## an O vacancy with added 2 F near the interface of amorphous HfO2 on amorphous InGa3Zn2O8, 2.5 Å into the amorphous InGa3Zn2O8 from interface 1
HISS results
remark: one site in one model; shallow levels aren't counted
lowest-formation-energy charge state across the whole amorphous InGa3Zn2O8 band gap: 0.00 e

## interstitial H near the interface of amorphous Al2O3 on amorphous InGa3Zn2O8, 1.9 Å into the amorphous Al2O3 from interface 1, bonded to 1 O at charge +1, bonded to 1 Ga at charge -1
DFT (r2SCAN) results
remark: one site in one model; shallow levels aren't counted
lowest-formation-energy charge state across the whole amorphous InGa3Zn2O8 band gap: 1 e